| Compound | Symmetry | Functional | Remark | Result |
|---|---|---|---|---|
| UPd3Cs2S6 | Fmmm | DFT-HSE06 | - | computed least direct gap 1.77 eV |
| ErCsS2 | R-3m | DFT-HSE06 | 4f levels left out | computed least direct gap 3.68 eV |
| C12H36Cl2P4W | I-42m | DFT-HSE06 | - | computed least direct gap 2.43 eV |
| C8H24F6N7NiP | P-1 | DFT-HSE06 | - | computed least direct gap 4.77 eV |
| SnCdK2Cl6 | R3 | DFT-HSE06 | - | computed least direct gap 3.73 eV; computed band gap with spin-orbit coupling 3.17 eV; computed least direct gap with spin-orbit coupling 3.71 eV |
| CeRb3Sb2Te6 | C2/m | DFT-HSE06 | - | computed least direct gap 2.07 eV |
| Fe3IBr7 | P1 | DFT-HSE06 | - | computed least direct gap 1.77 eV; computed band gap with spin-orbit coupling 1.71 eV |
| TlScP2Se7 | C2 | DFT-HSE06 | - | computed least direct gap 2.26 eV; computed band gap with spin-orbit coupling 2.23 eV; computed least direct gap with spin-orbit coupling 2.23 eV |
| RbInCrCl6 | C2 | r2SCAN+U+rVV10 | - | computed least direct gap 1.69 eV |
| Rb2CeAc2O6 | C2/m | DFT-HSE06 | - | computed least direct gap 4.19 eV; computed band gap with spin-orbit coupling 3.90 eV; computed least direct gap with spin-orbit coupling 3.90 eV |
| TiMnTeO6 | P-31c | r2SCAN+U | - | computed least direct gap 2.36 eV; computed band gap with spin-orbit coupling 2.13 eV |
| Ba3Cr2O7 | P-1 | DFT-HSE06 | - | computed least direct gap 2.09 eV |